{"formula": "Bi2Cu4O5", "sg": "Pnna", "xc": "DD-r²SCANH with spin-orbit coupling", "theoretical VBM–CBM gap [eV]": 2.1}
{"formula": "monoclinic ordered CdSiAs1.5P0.5", "sg": "C2, #5", "xc": "QSGW", "theoretical VBM–CBM gap [eV]": 2.0}
{"formula": "BiInSe3", "sg": "P21/m", "xc": "derived from G0W0 from HSE06", "Eg(G0W0) − Eg(HSE06) [eV]": 0.16}
{"formula": "hexagonal La5Sn3", "sg": "P63/mcm, #193", "xc": "r²SCAN", "magnetic moment [μB/atom]": 0.4}